## IGZO (space group P2/m), technetium atom occupying a gallium lattice site, Ga and Zn ordered in rows, charge +1, spin 3/2, about Cs symmetry, nucleus: In with 6 O at 2.13 to 2.23 Å, 3.66 Å from the atom with the most spin, mean of 2 alike
DFT-HSE06 results
remark: the sign means little, as η is near 1
quadrupolar coupling constant CQ of ¹¹⁵In: 158 MHz
nuclear quadrupole coupling asymmetry η: 0.96